{"formula": "Ca2Zn2SO3", "sg": "Pmm2", "xc": "DFT-PBEsol", "ΔEf [eV per atom]": -1.81}
{"formula": "SnGeSi4", "sg": "I-4m2", "xc": "DD-r²SCANH", "calculated maximum bandgap in the neighbourhood of the Fermi energy [eV]": 0.774, "calculated highest occupied to lowest unoccupied eigenvalue gap [eV]": 0.774}